First-principles data

Compound; Case; Method; Remark; Log10 of the net rate per site in s⁻¹, ignoring competing reactions (150 °C); Log10 of the net rate per site in s⁻¹, ignoring competing reactions (250 °C); Log10 of the net rate per site in s⁻¹, ignoring competing reactions (350 °C); Log10 of the net rate per site in s⁻¹, ignoring competing reactions (450 °C)
SiO2 (amorphous, 4.1 surface F per nm²); reaction Ru(tmm)(CO)3 → Ru(tmm)(CO)2* + CO (Ru(tmm)(CO)3 = tricarbonyl(trimethylenemethane)ruthenium), 1.45 nm² periodic slab, gas held at 10 Pa; transition-state theory on optB88-vdW//r2SCAN+rVV10; "r2SCAN+rVV10 missed its lab check on sticking probabilities; a lower path may exist; one patch of a glass that a learned potential made; the slab has a lower form"; -15.0; -12.1; -10.0; -8.6